Computed values

Fe5O4F8 (space group Cmmm)
functional: r²SCAN+U and HSE06
high-frequency dielectric constant ε$_∞$: 4.01
ε$_{ion}$: 8.49
index of refraction: 2.00
birefringence: 0.470
sub-bandgap reflectance: 0.112
electronic polarisability: 23.0 Å³ per formula unit

Mn2Sc2O7 (space group Fd-3m)
functional: HSE06
high-frequency dielectric constant ε$_∞$: 6.28
index of refraction: 2.51
birefringence: 0.000
sub-bandgap reflectance: 0.185
electronic polarisability: 16.8 Å³ per formula unit

orthorhombic CaWO$_4$ (space group Cmc2$_1$, #36)
functional: HSE06
high-frequency dielectric constant ε$_∞$: 4.38
index of refraction: 2.09
birefringence: 0.123
sub-bandgap reflectance: 0.125
electronic polarisability: 9.74 Å³ per formula unit
experimental value: CaWO4 (scheelite, I41/a): electronic permittivity 3.75 (along c), refractive index 1.92 (at 589 nm, mean index), size of the birefringence 0.016 (single crystal, at 589 nm)

triclinic MnGa$_2$SeS$_3$ (space group P1, #1)
functional: HSE06
high-frequency dielectric constant ε$_∞$: 5.36
index of refraction: 2.32
birefringence: 0.029
sub-bandgap reflectance: 0.157
electronic polarisability: 22.5 Å³ per formula unit

monoclinic AgTiTeO$_6$ (space group C2/c, #15)
functional: r²SCAN and HSE06
high-frequency dielectric constant ε$_∞$: 5.27
ε$_{ion}$: 9.30
index of refraction: 2.30
birefringence: 0.191
sub-bandgap reflectance: 0.155
electronic polarisability: 15.7 Å³ per formula unit

Cs2Ba3Cu2Sb2S10 (space group C2/m)
functional: HSE06
high-frequency dielectric constant ε$_∞$: 5.27
index of refraction: 2.30
birefringence: 0.274
sub-bandgap reflectance: 0.155
electronic polarisability: 70.0 Å³ per formula unit

monoclinic Ba$_3$FeNb$_2$O$_9$ (space group C2/m, #12)
functional: r²SCAN+U and HSE06
high-frequency dielectric constant ε$_∞$: 4.68
ε$_{ion}$: 37.9
index of refraction: 2.16
birefringence: 0.037
sub-bandgap reflectance: 0.135
electronic polarisability: 27.3 Å³ per formula unit

triclinic Bi$_4$Cu$_3$V$_2$O$_{14}$ (space group P$\bar{1}$, #2)
functional: HSE06
high-frequency dielectric constant ε$_∞$: 4.98
index of refraction: 2.23
birefringence: 0.133
sub-bandgap reflectance: 0.145
electronic polarisability: 42.0 Å³ per formula unit

LiCuO2 (space group C2/m)
functional: r²SCAN
high-frequency dielectric constant ε$_∞$: 6.51
ε$_{ion}$: 6.97
index of refraction: 2.55
birefringence: 1.362
sub-bandgap reflectance: 0.191
electronic polarisability: 5.75 Å³ per formula unit

rhombohedral SrCaSeS (space group R3m, #160)
functional: r²SCAN and r²SCAN+rVV10
high-frequency dielectric constant ε$_∞$: 4.70
ε$_{ion}$: 5.82
index of refraction: 2.17
birefringence: 0.002
sub-bandgap reflectance: 0.136
electronic polarisability: 14.0 Å³ per formula unit

triclinic BiMn(BO$_3$)$_2$ (space group P$\bar{1}$, #2)
functional: r²SCAN+U and HSE06
high-frequency dielectric constant ε$_∞$: 4.42
ε$_{ion}$: 13.8
index of refraction: 2.10
birefringence: 0.231
sub-bandgap reflectance: 0.126
electronic polarisability: 13.8 Å³ per formula unit

monoclinic Gd$_2$W$_4$O$_{15}$ (space group P2$_1$/c, #14)
functional: r²SCAN and HSE06
high-frequency dielectric constant ε$_∞$: 3.17
ε$_{ion}$: 4.95
index of refraction: 1.78
birefringence: 0.049
sub-bandgap reflectance: 0.079
electronic polarisability: 34.4 Å³ per formula unit

CdAlBiTe (space group R3m)
functional: r²SCAN and r²SCAN+rVV10
high-frequency dielectric constant ε$_∞$: 11.4
ε$_{ion}$: 2.43
index of refraction: 3.38
birefringence: 0.136
sub-bandgap reflectance: 0.296
electronic polarisability: 24.5 Å³ per formula unit

orthorhombic BaDy$_2$CoO$_5$ (space group Immm, #71)
functional: HSE06
high-frequency dielectric constant ε$_∞$: 4.14
index of refraction: 2.03
birefringence: 0.021
sub-bandgap reflectance: 0.116
electronic polarisability: 15.1 Å³ per formula unit

tetragonal MgZn$_2$MnS$_4$ (space group I$\bar{4}$2m, #121)
functional: HSE06
high-frequency dielectric constant ε$_∞$: 4.71
index of refraction: 2.17
birefringence: 0.005
sub-bandgap reflectance: 0.136
electronic polarisability: 22.1 Å³ per formula unit

monoclinic ScAs$_3$O$_9$ (space group Cc, #9)
functional: r²SCAN
high-frequency dielectric constant ε$_∞$: 3.01
ε$_{ion}$: 4.61
index of refraction: 1.74
birefringence: 0.030
sub-bandgap reflectance: 0.072
electronic polarisability: 18.4 Å³ per formula unit

Ba(PF6)2 (space group P-4m2)
functional: HSE06
high-frequency dielectric constant ε$_∞$: 1.81
index of refraction: 1.34
birefringence: 0.004
sub-bandgap reflectance: 0.022
electronic polarisability: 11.2 Å³ per formula unit

BaSnSeS (space group P63mc)
functional: r²SCAN and r²SCAN+rVV10
high-frequency dielectric constant ε$_∞$: 8.41
ε$_{ion}$: 12.0
index of refraction: 2.90
birefringence: 0.373
sub-bandgap reflectance: 0.237
electronic polarisability: 22.5 Å³ per formula unit

tetragonal WO$_3$ (space group P4/nmm, #129)
functional: HSE06
high-frequency dielectric constant ε$_∞$: 5.21
index of refraction: 2.28
birefringence: 0.402
sub-bandgap reflectance: 0.153
electronic polarisability: 7.77 Å³ per formula unit
experimental value: WO3 (P21/c): electronic permittivity 5 (300 K), refractive index 2.5 (single crystal, 298 K, mean of principal indices, modified Chaulnes method), size of the birefringence 0.42 (single crystal, 298 K, maximum birefringence, modified Chaulnes method)

trigonal SrSn(SO$_4$)$_2$ (space group P$\bar{3}$, #147)
functional: r²SCAN
remark: has imaginary modes
high-frequency dielectric constant ε$_∞$: 2.93
index of refraction: 1.71
birefringence: 0.033
sub-bandgap reflectance: 0.069
electronic polarisability: 17.4 Å³ per formula unit
ω$_{LO}$,max: 1208 cm-1

triclinic AuSb$_2$F$_{12}$ (space group P$\bar{1}$, #2)
functional: r²SCAN+rVV10 and HSE06
high-frequency dielectric constant ε$_∞$: 2.29
ε$_{ion}$: 2.35
index of refraction: 1.51
birefringence: 0.074
sub-bandgap reflectance: 0.042
electronic polarisability: 15.0 Å³ per formula unit

rhombohedral GaAl$_7$O$_{12}$ (space group R$\bar{3}$, #148)
functional: r²SCAN
high-frequency dielectric constant ε$_∞$: 3.16
ε$_{ion}$: 7.27
index of refraction: 1.78
birefringence: 0.011
sub-bandgap reflectance: 0.079
electronic polarisability: 17.3 Å³ per formula unit

MgMn2Ge4O12 (space group C2)
functional: r²SCAN+U and HSE06
high-frequency dielectric constant ε$_∞$: 3.54
ε$_{ion}$: 6.28
index of refraction: 1.88
birefringence: 0.129
sub-bandgap reflectance: 0.094
electronic polarisability: 24.9 Å³ per formula unit

cubic Mg$_6$ZrO$_8$ (space group Fm$\bar{3}$m, #225)
functional: HSE06
high-frequency dielectric constant ε$_∞$: 3.13
index of refraction: 1.77
birefringence: 0.000
sub-bandgap reflectance: 0.077
electronic polarisability: 15.6 Å³ per formula unit